Simulation summary

[r²SCAN0] MgHgZnCdS4 (Cm) (remark: doubtful: it includes the strain energy of another functional's geometry): mixing energy relative to Hg2ZnCdS4 and Mg2ZnCdS4 in the Cm structure = -4.780 meV per atom